Crystal & Symmetry & System & Method & Remark & Calculated band gap [eV] & experiment \\
\hline
Sr2TaO3N & Immm & - & HSE06 hybrid DFT & - & 1.8 & - \\
Ag8 Ce1 La7 O16 & R-3m, #166 & - & B3LYP & - & 2.5 & - \\
Ca2 F7 Rb3 & I4/mmm, #139 & - & DD-r2SCANH with spin-orbit coupling & - & 11.8 & - \\
La2ZrS5 & Pnma & - & DD-r2SCANH with spin-orbit coupling & - & 2.1 & - \\
Ge1 Na1 O5 Sb1 & C2/c, #15 & - & HSE06 hybrid DFT & - & 4.2 & - \\
Sc4GeS2 & Cmcm & - & HSE06 hybrid DFT & - & 0.0 & - \\
Cu1 Ga1 Se4 Sn1 & I-4, #82 & - & an optimally tuned hybrid with spin-orbit coupling & - & 1.5 & Cu1 Ga1 Se4 Sn1 (tetragonal): band gap = 1.42 eV \\
Ga1 K1 Te2 & I-42d, #122 & - & G0W0 with spin-orbit coupling & - & 2.4 & - \\
Mg1 Sb4 Te7 & P-3m1, #164 & - & HSE06+D3 & - & 0.3 & - \\
Br4 Mg1 Na2 & I4/mmm, #139 & - & r2SCAN+rVV10 & - & 4.0 & - \\
LiScGeO4 & Pnma & - & HSE06 hybrid DFT & - & 6.0 & - \\
Al1 S1 Tl1 & P31m, #157 & - & r2SCAN+rVV10 & - & 0.0 & - \\
Ga4 Hg1 Sb4 Te1 & R3m, #160 & start: r²SCAN & GW (G0W0 from r2SCAN) & - & 0.5 & - \\
Au2 Ga2 Sn1 & P6_3/mmc, #194 & - & r2SCAN meta-GGA & - & 0.0 & - \\
Al1 Nd1 O4 Sr1 & I4mm, #107 & - & HSE06 hybrid DFT & 4f levels left out & 4.7 & - \\
Cd1 O32 Pb7 Ti12 & Cm, #8 & - & HSE06+D3 & - & 2.9 & - \\